Calculated properties

Task: estimate the rev-vdW-DF2 result for Br in place of one Si atom 0.5 Å below the Si-terminated tetragonal MoSi2(112) surface (Br relaxes off the site) (remark: this method missed its lab check on pure metals).
Answer: E_f(Br_Si) vs. HBr(g) − 0.5 H2(g) and solid Si -0.53 eV and E_segr from a like site at 4.4 Å depth to this site (negative if exothermic) -4.02 eV